Computed values

With r2SCAN meta-GGA, we obtain for orthorhombic IrCoRuW (Pmmm) a density of states within about 0.2 eV of the Fermi energy of 0.438 states/eV per atom and an average vF of 5.228 10⁵ m/s.